Computed values

At the HSE06 level, Pb2CdSnSe4 (R3m, #160) shows a heat of formation of -0.55 eV/atom.
According to AM05, Cd2SnPbGe2P2As2 (P1, #1) (remark: doubtful: it includes the strain energy of another functional's geometry) has a heat of formation of 0.03 eV/atom.
According to WC, La2CuAuZn4SnGe (Amm2, #38) (remark: doubtful: it includes the strain energy of another functional's geometry) has a heat of formation of -0.47 eV/atom.
At the vdW-DF3-opt1 level, ScZrAu6 (P4/mmm) (remark: doubtful: it includes the strain energy of another functional's geometry) shows a heat of formation of -0.38 eV/atom.
At the RPA@r²SCAN level, PdCuGa2 (P4/mmm) shows a heat of formation of -0.35 eV/atom.
According to r2SCAN, PdCo2Sn4 (R-3m, #166) has a heat of formation of -0.06 eV/atom.
At the SG4 level, Mo2C (molybdenum hemicarbide) (P-3m1, #164) shows a heat of formation of -0.14 eV/atom. Experiment gives Mo2C (phase not stated) a formation enthalpy of -10.9 kcal/mol, or -0.158 eV/atom (298 K).
At the r2SCAN level, MgAgCu2 (P4/mmm, #123) shows a heat of formation of -0.01 eV/atom.
According to PET-OMAD-S (machine-learned potential), Be5Hf (P6/mmm, #191) has a heat of formation of -0.23 eV/atom.
According to LDA, MgCd2ZnO4 (Pm, #6) has a heat of formation of -1.78 eV/atom.
At the r2SCAN level, Sc2InAl2N5 (R-3m, #166) shows a heat of formation of -1.37 eV/atom.
At the BEEF-vdW level, HfInSeS (R3m, #160) shows a heat of formation of -1.07 eV/atom.
At the PET-MAD-S 1.6 (machine-learned potential) level, Mg3Cd5S8 (R3m) shows a heat of formation of -1.14 eV/atom.
According to PET-OMat-S (machine-learned potential), MgSc2Ga (P4/mmm) (remark: doubtful: it relaxed to a cell whose proportions differ from the given one's by over 8%) has a heat of formation of -0.33 eV/atom.
According to HSE06, CuZnInSe3 (Cm, #8) has a heat of formation of -0.68 eV/atom.
At the r2SCAN level, In4Se3S (R3m, #160) (remark: doubtful: it includes the strain energy of another functional's geometry) shows a heat of formation of -0.69 eV/atom.